First-principles data

We ran DFT (PBEsol) on the (11-20) surface plane of ordered AgCl0.5Br0.5 (No. 166) (3.9 Å thick layer) and found that its surface energy σ is 0.3 J m⁻².

We ran CHGNet 0.3.0 (machine-learned potential) on the (10-10) surface plane of Al2GaB3N3P3 (No. 157) (9.6 Å thick layer) and found that its surface energy σ is 0.5 J m⁻².

When the (111) surface plane of L12 Ag3Au (4.8 Å thick layer) is calculated with PW91 (remark: doubtful: it includes the strain energy of another functional's geometry), the surface energy σ is 0.7 J m⁻².

We ran DFT-LDA on the (100) surface of NbWO4 (Cmmm) (10.5 Å film) (remark: doubtful: it includes the strain energy of another functional's geometry) and found that its surface energy σ is 2.0 J m⁻².

We ran PET-OMat-S (machine-learned potential) on the (100) surface plane of HfNiGeSi (No. 31) (3.9 Å thick layer) and found that its surface energy σ is 1.2 J m⁻².

When the (10-10) surface plane of 2H-LiNbS2 (11.5 Å thick layer) is calculated with PET-OMat-S (machine-learned potential), the surface energy σ is 1.3 J m⁻².

We ran vdW-DF-cx on the (10-10) surface plane of HfZr2N3 (No. 164) (11.1 Å thick layer) (remark: doubtful: it includes the strain energy of another functional's geometry) and found that its surface energy σ is 3.1 J m⁻².

We ran DFT (PBEsol) on the (110) surface of YPaO4 (I41/amd) (3.8 Å film) and found that its surface energy σ is 1.1 J m⁻².

We ran PBE+D4 on the (100) surface plane of InGa2P2As (No. 44) (8.1 Å thick layer) (remark: doubtful: it includes the strain energy of another functional's geometry) and found that its surface energy σ is 0.8 J m⁻².

When the (100) surface plane of HfTiGe2Si2 (No. 5) (8.7 Å thick layer) is calculated with MACE-MPA-0 (machine-learned potential), the surface energy σ is 1.4 J m⁻².

We ran DFT (PBE) on the (11-20) surface plane of NbSiC2 (No. 160) (8.0 Å thick layer) (remark: doubtful: it includes the strain energy of another functional's geometry) and found that its surface energy σ is 1.7 J m⁻².

When the (11-20) surface of CdSnTe2 (R-3m) (4.4 Å film) is calculated with DFT-LDA (remark: doubtful: it includes the strain energy of another functional's geometry), the surface energy σ is 0.3 J m⁻².